DFT results

Within SevenNet-l3i5+D3(BJ) (machine-learned potential), SnGeSi2O8 (space group C2) (remark: doubtful: the cell and its end members may not have kept one structure) is found to have an E<sub>mix</sub> (ref. GeSiO<sub>4</sub> and SnSiO<sub>4</sub>, both F222) of -1.479 meV/atom.